m-phase HfO₂(010) film between TiN(001) contacts, O atom (bonded to 3 Hf at 2.02 to 2.13 Å; 2.7 Å from the defect's centre; 4.5 Å into the monoclinic HfO2(010) from the electrode's outer plane) at interstitial C (2.1 Å into the monoclinic HfO2(010) from the electrode's outer plane) in a stack | LAK ΔSCF on r2SCAN geometries (remark: atoms' shifts narrowly missed their lab check; one small model of the interface; the stack has a lower, rebuilt form; includes a wider rearrangement of the stack; atoms move off their sites) | change in the same atom's O 1s binding energy on introducing the defect: -1.23 eV
B4 OZn, Ag_Zn defect, q = -1, defect density 1×10²⁰ cm⁻³, without phonon-carrier scattering | PBEsol (partly with r2SCAN force constants) + T-matrix and Boltzmann transport (remark: the same calculation in r2SCAN missed its lab check on dopants that give free carriers; the longest shear waves are probably too slow; rough, as an atom is too loosely held to be harmonic) | average phonon-defect scattering rate at 0.5 THz due to the mass difference only: 0.0055 ns⁻¹ | average phonon-defect scattering rate at 1 THz due to the mass difference only: 0.094 ns⁻¹